Relaxed structures from a DFT study of Ar at the Σ3 (111)[1-10] symmetric tilt grain boundary in fcc Cu

They can include metastable forms and reference structures, such as a clean host or a free molecule. Learned potentials proposed many of the starting structures, and made any amorphous part.

A slab (1 Ar and 143 Cu atoms), relaxed in r2SCAN with the first 12 atoms held:
144
Lattice="7.5851 -4.3793 0 7.5851 4.3793 0 0 0 35.64" pbc="T T F"
Cu 5.057 -2.19 18.85
Cu 7.586 -2.19 18.85
Cu 10.114 -2.19 18.85
Cu 1.265 0 18.85
Cu 3.793 0 18.85
Cu 6.322 0 18.85
Cu 8.85 0 18.85
Cu 11.378 0 18.85
Cu 13.907 0 18.85
Cu 5.057 2.189 18.85
Cu 7.586 2.189 18.85
Cu 10.114 2.189 18.85
Cu 5.055 -2.188 6.481
Cu 7.583 -2.188 6.481
Cu 10.111 -2.188 6.481
Cu 1.262 0.001 6.481
Cu 3.79 0.001 6.481
Cu 6.319 0.001 6.481
Cu 8.847 0.001 6.481
Cu 11.376 0.001 6.481
Cu 13.904 0.001 6.481
Cu 5.055 2.191 6.481
Cu 7.583 2.191 6.481
Cu 10.111 2.191 6.481
Cu 7.582 -3.648 8.523
Cu 3.789 -1.458 8.523
Cu 6.318 -1.458 8.523
Cu 8.846 -1.458 8.523
Cu 11.374 -1.458 8.523
Cu 2.525 0.732 8.523
Cu 5.053 0.732 8.523
Cu 7.582 0.732 8.523
Cu 10.11 0.732 8.523
Cu 12.639 0.732 8.523
Cu 6.318 2.921 8.523
Cu 8.846 2.921 8.523
Cu 6.321 -2.92 10.582
Cu 8.85 -2.92 10.582
Cu 2.529 -0.73 10.582
Cu 5.057 -0.73 10.582
Cu 7.585 -0.73 10.582
Cu 10.114 -0.73 10.582
Cu 12.642 -0.73 10.582
Cu 3.793 1.46 10.582
Cu 6.321 1.46 10.582
Cu 8.85 1.46 10.582
Cu 11.378 1.46 10.582
Cu 7.586 3.649 10.582
Cu 5.056 -2.189 12.648
Cu 7.585 -2.189 12.648
Cu 10.113 -2.19 12.648
Cu 1.264 0.001 12.648
Cu 3.792 0 12.648
Cu 6.32 0 12.648
Cu 8.849 0 12.648
Cu 11.377 0 12.648
Cu 13.906 0 12.648
Cu 5.056 2.19 12.648
Cu 7.585 2.19 12.648
Cu 10.113 2.19 12.648
Cu 7.583 -3.648 14.715
Cu 3.79 -1.459 14.715
Cu 6.319 -1.459 14.714
Cu 8.848 -1.459 14.715
Cu 11.376 -1.459 14.715
Cu 2.526 0.731 14.716
Cu 5.055 0.731 14.715
Cu 7.583 0.731 14.714
Cu 10.112 0.731 14.714
Cu 12.64 0.731 14.714
Cu 6.319 2.921 14.714
Cu 8.848 2.921 14.714
Cu 6.319 -2.918 16.779
Cu 8.847 -2.918 16.78
Cu 2.527 -0.729 16.78
Cu 5.055 -0.729 16.779
Cu 7.583 -0.729 16.779
Cu 10.112 -0.729 16.78
Cu 12.64 -0.729 16.78
Cu 3.791 1.461 16.78
Cu 6.319 1.461 16.779
Cu 8.848 1.461 16.779
Cu 11.376 1.461 16.779
Cu 7.583 3.65 16.78
Cu 6.322 -2.921 20.92
Cu 8.85 -2.92 20.922
Cu 2.529 -0.73 20.922
Cu 5.058 -0.731 20.92
Cu 7.587 -0.73 20.92
Cu 10.114 -0.73 20.921
Cu 12.641 -0.731 20.92
Cu 3.792 1.459 20.923
Cu 6.321 1.458 20.92
Cu 8.849 1.461 20.921
Cu 11.379 1.46 20.92
Cu 7.585 3.648 20.921
Cu 7.586 -3.652 22.987
Cu 3.793 -1.459 22.988
Cu 6.324 -1.462 22.983
Cu 8.851 -1.461 22.987
Cu 11.376 -1.461 22.988
Cu 2.528 0.729 22.993
Cu 5.055 0.727 22.988
Cu 7.585 0.729 22.984
Cu 10.113 0.732 22.982
Cu 12.642 0.729 22.984
Cu 6.318 2.917 22.982
Cu 8.848 2.92 22.988
Cu 5.058 -2.188 25.047
Cu 6.319 -0.004 25.047
Cu 8.85 0.003 25.047
Cu 11.372 0.002 25.047
Cu 13.902 -0.004 25.047
Cu 7.579 2.192 25.047
Cu 7.589 -2.193 25.051
Cu 10.111 -2.192 25.061
Cu 1.264 0.001 25.061
Cu 3.787 0.002 25.061
Cu 5.047 2.186 25.05
Cu 10.111 2.198 25.05
Cu 6.319 -2.918 27.097
Cu 8.865 -2.93 27.145
Cu 2.524 -0.706 27.147
Cu 5.043 -0.724 27.108
Cu 7.581 -0.732 27.097
Cu 10.109 -0.74 27.108
Cu 12.638 -0.732 27.097
Cu 3.768 1.449 27.147
Cu 6.314 1.461 27.097
Cu 8.848 1.462 27.097
Cu 11.371 1.462 27.097
Cu 7.59 3.655 27.107
Cu 7.557 -3.652 29.118
Cu 3.805 -1.483 29.119
Cu 6.322 -1.462 29.147
Cu 8.836 -1.438 29.118
Cu 11.388 -1.436 29.119
Cu 5.081 0.728 29.119
Cu 10.111 0.732 29.148
Cu 6.316 2.917 29.148
Cu 8.832 2.896 29.119
Cu 7.583 0.729 29.154
Cu 12.64 0.729 29.154
Ar 2.495 0.74 32.156

A slab (1 Ar and 143 Cu atoms), relaxed in r2SCAN with the first 12 atoms held:
144
Lattice="7.5851 -4.3793 0 7.5851 4.3793 0 0 0 35.64" pbc="T T F"
Cu 5.057 -2.19 18.85
Cu 7.586 -2.19 18.85
Cu 10.114 -2.19 18.85
Cu 1.265 0 18.85
Cu 3.793 0 18.85
Cu 6.322 0 18.85
Cu 8.85 0 18.85
Cu 11.378 0 18.85
Cu 13.907 0 18.85
Cu 5.057 2.189 18.85
Cu 7.586 2.189 18.85
Cu 10.114 2.189 18.85
Ar 11.342 -2.041 2.838
Cu 5.055 -2.189 6.481
Cu 7.584 -2.189 6.481
Cu 10.111 -2.19 6.481
Cu 1.263 0 6.481
Cu 3.791 0 6.481
Cu 6.32 0 6.481
Cu 8.848 0 6.481
Cu 11.376 0.001 6.482
Cu 13.905 0 6.481
Cu 5.056 2.19 6.482
Cu 7.584 2.19 6.481
Cu 10.112 2.19 6.481
Cu 7.583 -3.648 8.523
Cu 3.79 -1.459 8.523
Cu 6.318 -1.459 8.523
Cu 8.847 -1.458 8.523
Cu 11.375 -1.459 8.522
Cu 2.526 0.731 8.522
Cu 5.054 0.731 8.523
Cu 7.582 0.731 8.523
Cu 10.111 0.731 8.523
Cu 12.64 0.731 8.523
Cu 6.319 2.921 8.523
Cu 8.847 2.92 8.523
Cu 6.322 -2.921 10.583
Cu 8.851 -2.92 10.582
Cu 2.529 -0.731 10.582
Cu 5.057 -0.731 10.582
Cu 7.586 -0.731 10.582
Cu 10.115 -0.731 10.582
Cu 12.643 -0.731 10.582
Cu 3.793 1.459 10.582
Cu 6.322 1.459 10.582
Cu 8.85 1.459 10.583
Cu 11.378 1.458 10.582
Cu 7.586 3.648 10.582
Cu 5.057 -2.19 12.648
Cu 7.585 -2.19 12.648
Cu 10.114 -2.19 12.648
Cu 1.264 0 12.648
Cu 3.792 0 12.648
Cu 6.321 0 12.648
Cu 8.849 -0.001 12.648
Cu 11.378 -0.001 12.648
Cu 13.906 0 12.648
Cu 5.057 2.189 12.648
Cu 7.585 2.189 12.648
Cu 10.114 2.189 12.648
Cu 7.584 -3.649 14.715
Cu 3.791 -1.459 14.715
Cu 6.319 -1.459 14.714
Cu 8.848 -1.459 14.715
Cu 11.376 -1.459 14.715
Cu 2.527 0.731 14.716
Cu 5.055 0.731 14.715
Cu 7.584 0.731 14.714
Cu 10.112 0.731 14.714
Cu 12.64 0.73 14.714
Cu 6.319 2.92 14.714
Cu 8.848 2.92 14.714
Cu 6.319 -2.918 16.779
Cu 8.848 -2.919 16.78
Cu 2.527 -0.729 16.78
Cu 5.055 -0.729 16.779
Cu 7.583 -0.729 16.779
Cu 10.112 -0.729 16.78
Cu 12.641 -0.729 16.78
Cu 3.791 1.461 16.78
Cu 6.32 1.461 16.78
Cu 8.848 1.461 16.779
Cu 11.376 1.46 16.779
Cu 7.584 3.65 16.78
Cu 6.323 -2.921 20.92
Cu 8.851 -2.921 20.922
Cu 2.53 -0.73 20.923
Cu 5.058 -0.731 20.92
Cu 7.588 -0.73 20.92
Cu 10.115 -0.73 20.921
Cu 12.642 -0.731 20.92
Cu 3.793 1.459 20.923
Cu 6.322 1.458 20.92
Cu 8.85 1.461 20.92
Cu 11.379 1.46 20.92
Cu 7.586 3.648 20.921
Cu 7.588 -3.652 22.987
Cu 3.795 -1.459 22.988
Cu 6.325 -1.462 22.983
Cu 8.853 -1.461 22.987
Cu 11.377 -1.461 22.988
Cu 2.53 0.729 22.993
Cu 5.057 0.727 22.987
Cu 7.586 0.729 22.984
Cu 10.115 0.732 22.982
Cu 12.643 0.729 22.984
Cu 6.32 2.917 22.982
Cu 8.85 2.92 22.988
Cu 5.06 -2.188 25.047
Cu 6.322 -0.004 25.047
Cu 8.852 0.003 25.046
Cu 11.374 0.002 25.047
Cu 13.905 -0.004 25.046
Cu 7.582 2.191 25.047
Cu 7.592 -2.193 25.05
Cu 10.114 -2.192 25.061
Cu 1.266 0.001 25.061
Cu 3.79 0.002 25.061
Cu 5.05 2.186 25.05
Cu 10.114 2.198 25.05
Cu 6.323 -2.918 27.097
Cu 8.868 -2.93 27.145
Cu 2.527 -0.706 27.147
Cu 5.047 -0.724 27.108
Cu 7.585 -0.732 27.097
Cu 10.113 -0.739 27.107
Cu 12.641 -0.732 27.097
Cu 3.771 1.449 27.147
Cu 6.317 1.461 27.097
Cu 8.851 1.462 27.097
Cu 11.374 1.462 27.097
Cu 7.593 3.655 27.107
Cu 7.563 -3.652 29.118
Cu 3.807 -1.481 29.119
Cu 6.325 -1.462 29.146
Cu 8.84 -1.439 29.118
Cu 11.391 -1.437 29.119
Cu 5.083 0.728 29.119
Cu 10.115 0.732 29.147
Cu 6.32 2.917 29.147
Cu 8.837 2.897 29.119
Cu 7.587 0.729 29.153
Cu 12.644 0.729 29.153

A slab (1 Ar and 144 Cu atoms), relaxed in r2SCAN with the first 12 atoms held:
145
Lattice="7.5851 -4.3793 0 7.5851 4.3793 0 0 0 35.64" pbc="T T F"
Cu 5.057 -2.19 18.85
Cu 7.586 -2.19 18.85
Cu 10.114 -2.19 18.85
Cu 1.265 0 18.85
Cu 3.793 0 18.85
Cu 6.322 0 18.85
Cu 8.85 0 18.85
Cu 11.378 0 18.85
Cu 13.907 0 18.85
Cu 5.057 2.189 18.85
Cu 7.586 2.189 18.85
Cu 10.114 2.189 18.85
Cu 5.054 -2.189 6.481
Cu 7.583 -2.189 6.481
Cu 10.111 -2.189 6.481
Cu 1.262 0 6.481
Cu 3.79 0 6.481
Cu 6.319 0 6.481
Cu 8.847 0 6.481
Cu 11.375 0 6.481
Cu 13.904 0 6.481
Cu 5.055 2.19 6.481
Cu 7.583 2.19 6.481
Cu 10.111 2.19 6.481
Cu 7.582 -3.648 8.523
Cu 3.789 -1.459 8.523
Cu 6.317 -1.459 8.523
Cu 8.846 -1.459 8.523
Cu 11.374 -1.459 8.523
Cu 2.525 0.731 8.523
Cu 5.053 0.731 8.523
Cu 7.582 0.731 8.523
Cu 10.11 0.731 8.523
Cu 12.638 0.731 8.523
Cu 6.318 2.92 8.523
Cu 8.846 2.92 8.523
Cu 6.321 -2.92 10.582
Cu 8.849 -2.92 10.582
Cu 2.528 -0.731 10.583
Cu 5.057 -0.731 10.582
Cu 7.585 -0.731 10.582
Cu 10.114 -0.731 10.582
Cu 12.642 -0.731 10.582
Cu 3.793 1.459 10.582
Cu 6.321 1.459 10.582
Cu 8.849 1.459 10.582
Cu 11.378 1.459 10.582
Cu 7.585 3.648 10.582
Cu 5.056 -2.19 12.648
Cu 7.584 -2.19 12.648
Cu 10.113 -2.19 12.648
Cu 1.263 0 12.648
Cu 3.792 0 12.648
Cu 6.32 0 12.648
Cu 8.848 0 12.648
Cu 11.377 0 12.648
Cu 13.905 0 12.648
Cu 5.056 2.189 12.648
Cu 7.584 2.19 12.648
Cu 10.113 2.19 12.648
Cu 7.583 -3.649 14.715
Cu 3.79 -1.459 14.715
Cu 6.319 -1.459 14.715
Cu 8.847 -1.459 14.715
Cu 11.376 -1.459 14.715
Cu 2.526 0.731 14.715
Cu 5.055 0.731 14.715
Cu 7.583 0.731 14.714
Cu 10.111 0.731 14.714
Cu 12.64 0.731 14.715
Cu 6.319 2.92 14.715
Cu 8.847 2.92 14.715
Cu 6.318 -2.918 16.779
Cu 8.847 -2.918 16.779
Cu 2.526 -0.729 16.779
Cu 5.054 -0.729 16.78
Cu 7.583 -0.729 16.779
Cu 10.111 -0.729 16.779
Cu 12.639 -0.729 16.78
Cu 3.79 1.461 16.779
Cu 6.319 1.461 16.779
Cu 8.847 1.461 16.779
Cu 11.375 1.461 16.779
Cu 7.583 3.651 16.78
Cu 6.323 -2.92 20.92
Cu 8.851 -2.92 20.92
Cu 2.53 -0.731 20.92
Cu 5.059 -0.731 20.92
Cu 7.587 -0.731 20.92
Cu 10.115 -0.731 20.921
Cu 12.644 -0.731 20.92
Cu 3.794 1.459 20.92
Cu 6.323 1.459 20.92
Cu 8.851 1.459 20.92
Cu 11.38 1.459 20.92
Cu 7.587 3.649 20.92
Cu 7.588 -3.651 22.986
Cu 3.795 -1.461 22.986
Cu 6.324 -1.461 22.986
Cu 8.852 -1.461 22.986
Cu 11.38 -1.461 22.986
Cu 2.531 0.729 22.986
Cu 5.059 0.729 22.986
Cu 7.588 0.729 22.986
Cu 10.116 0.729 22.986
Cu 12.645 0.729 22.986
Cu 6.324 2.918 22.986
Cu 8.852 2.918 22.986
Cu 5.059 -2.191 25.051
Cu 7.588 -2.191 25.052
Cu 10.116 -2.191 25.051
Cu 1.267 -0.001 25.052
Cu 3.795 -0.001 25.052
Cu 6.324 -0.001 25.051
Cu 8.852 -0.001 25.052
Cu 11.38 -0.001 25.051
Cu 13.909 -0.001 25.052
Cu 5.06 2.189 25.051
Cu 7.588 2.189 25.052
Cu 10.116 2.189 25.052
Cu 6.321 -2.919 27.111
Cu 8.85 -2.919 27.111
Cu 2.529 -0.729 27.112
Cu 5.058 -0.73 27.111
Cu 7.586 -0.73 27.111
Cu 10.114 -0.73 27.111
Cu 12.642 -0.729 27.111
Cu 3.794 1.46 27.11
Cu 6.322 1.46 27.111
Cu 8.85 1.46 27.112
Cu 11.378 1.46 27.111
Cu 7.586 3.65 27.112
Cu 7.588 -3.649 29.153
Cu 3.796 -1.461 29.154
Cu 6.324 -1.461 29.154
Cu 8.853 -1.461 29.154
Cu 11.381 -1.461 29.154
Cu 2.532 0.729 29.153
Cu 5.06 0.729 29.153
Cu 7.588 0.728 29.153
Cu 10.117 0.729 29.154
Cu 12.645 0.729 29.154
Cu 6.323 2.918 29.152
Cu 8.853 2.918 29.153
Ar 7.992 3.364 32.799
